{"compound": "Ta2Mo3Fe", "space_group": "R-3m", "method": "r2SCAN", "magnetization M [μB/atom]": 0.55}
{"compound": "CoSc3Zn2", "space_group": "P4/mmm, tetragonal", "method": "HISS", "magnetization M [μB/atom]": 0.06}
{"compound": "CoCu2Ni3", "space_group": "P-3m1, trigonal", "system": "(0001)-oriented surface, 6.1 Å thick film", "method": "HSE06", "remark": "doubtful", "magnetization M [μB/atom]": 0.64}
{"compound": "Ga2Mn2Se5", "space_group": "P-3m1, trigonal", "method": "r2SCAN", "remark": "not the ground state", "magnetization M [μB/atom]": 1.11}
{"compound": "Co4Ga3Ge", "space_group": "P4/mmm", "system": "(110) surface, 8.0 Å film", "method": "PBEsol", "magnetization M [μB/atom]": 0.04}
{"compound": "Au3Mg2Ti", "space_group": "P4/mmm, tetragonal", "system": "(101)-oriented surface, 9.1 Å thick film", "method": "r2SCAN+D3(BJ)-ATM", "magnetization M [μB/atom]": 0.20}
{"compound": "CuFePt", "space_group": "Imm2, orthorhombic", "system": "(100)-oriented surface, 5.4 Å thick film", "method": "HSE06", "magnetization M [μB/atom]": 1.21}
{"compound": "Cu2Ni3Ru", "space_group": "P3m1, trigonal", "system": "(11-20)-oriented surface, 5.1 Å thick film", "method": "HSE06", "magnetization M [μB/atom]": 0.75}
{"compound": "Al2Co6Fe3In", "space_group": "Immm, orthorhombic", "method": "PBEsol", "magnetization M [μB/atom]": 1.25}
{"compound": "F8Fe2Hf", "space_group": "I-42m, tetragonal", "system": "(110)-oriented surface, 7.0 Å thick film", "method": "PBEsol+U", "magnetization M [μB/atom]": 0.73}
{"compound": "LiCrGe2O6", "space_group": "C2/c", "system": "(001) surface, 5.1 Å film", "method": "r2SCAN", "magnetization M [μB/atom]": 0.30}
{"compound": "CoIr", "space_group": "I41/amd, tetragonal", "system": "(001)-oriented surface, 5.6 Å thick film", "method": "HSE06", "magnetization M [μB/atom]": 1.45}
{"compound": "As2EuRu2", "system": "(101)-oriented film, ~8 Å thick, outermost As replaced by Sb", "method": "HSE06", "magnetization M [μB/atom]": 1.54}
{"compound": "tetragonal rutile O2V", "method": "WC", "magnetization M [μB/atom]": 0.33}
{"compound": "Fe5Al4Si", "space_group": "P4/mmm", "method": "vdW-DF2", "magnetization M [μB/atom]": 0.20}
{"compound": "Co3Pt2Ni4", "space_group": "C2/m", "system": "(110) surface, 9.7 Å film", "method": "HISS", "remark": "doubtful: the cells may be in different spin or electronic states, so their differences needn't come from the stated change", "magnetization M [μB/atom]": 1.20}
{"compound": "CoPdPt2", "space_group": "P4/mmm, tetragonal", "system": "(110)-oriented surface, 7.6 Å thick film", "method": "HSE06", "remark": "doubtful: the run may have ended in a false, metastable or unconverged electronic or spin state", "magnetization M [μB/atom]": 0.75}
{"compound": "Co4Rh", "space_group": "I4/mmm, tetragonal", "system": "(001)-oriented surface, 8.7 Å thick film", "method": "r2SCAN", "magnetization M [μB/atom]": 1.74}
{"compound": "TmCrO4", "space_group": "I41/amd", "system": "(110) surface, 5.0 Å film", "method": "r2SCAN", "magnetization M [μB/atom]": 0.45}
{"compound": "AlMn", "space_group": "Pm-3m, cubic", "method": "optB86b-vdW", "magnetization M [μB/atom]": 0.99}
{"compound": "Cs2CuMnCl6", "space_group": "I4/mmm", "method": "HSE06", "remark": "doubtful", "magnetization M [μB/atom]": 0.40}
{"compound": "Be3Mn4O12SSi3", "space_group": "P-43n, cubic", "method": "TASK", "remark": "not the ground state", "magnetization M [μB/atom]": 0.87}
{"compound": "Br4MnPb", "space_group": "P2/m, monoclinic", "system": "isolated sheet, 3L", "method": "rVV10", "magnetization M [μB/atom]": 0.83}
{"compound": "Al3Fe2", "space_group": "I4/mmm, tetragonal", "system": "(001)-oriented surface, 7.1 Å thick film", "method": "WC", "magnetization M [μB/atom]": 0.00}